DFT results

## MgScAlO4 (No. 10)
r2SCAN+U, scaled to measurement results
r2SCAN+U ²E → ⁴A₂ transition energy of Mn⁴⁺: 1.90 eV

## KSr5TaO8 (No. 71)
r2SCAN+U, scaled to measurement results
r2SCAN+U ²E → ⁴A₂ transition energy of Mn⁴⁺: 1.90 eV